First-principles data

## tetragonal SnZn4Ag5 (P4/mmm)
r2SCAN results
electronic DOS at the Fermi energy: 0.26 per eV per atom